According to r2SCAN+rVV10, Mo(CO)6 adsorbed on a full inhibitor layer of benzotriazole (bound by benzotriazole → C6H5N3*; 2.0 per nm²), less one molecule per cell, on pristine W(110) (1.48 nm² surface unit cell) has a nearest-neighbor distance from the molecule's O to surface W of 2.25 Å, a h(Mo) of the precursor above the uppermost heavy atom of the unperturbed layer of 3.0 Å and a net QTAIM (Bader) charge of the adsorbed species of -0.17 e.
According to r2SCAN+rVV10, (cyclopentadienyl)trimethoxohafnium adsorbed on amorphous WO3 with 4.1 × 10¹⁴ OH/cm² (model of W native oxide) (1.46 nm² surface unit cell) (remark: a structure isn't fully relaxed; one patch of a glass that a learned potential made; the adsorbed molecule has a nearly broken bond) has a nearest-neighbor distance from the molecule's O to surface W of 2.03 Å, a nearest-neighbor distance from the molecule's Hf to surface O of 2.19 Å, a maximum Hf-O bond elongation upon adsorption of 22 % and a net QTAIM (Bader) charge of the adsorbed species of 0.27 e.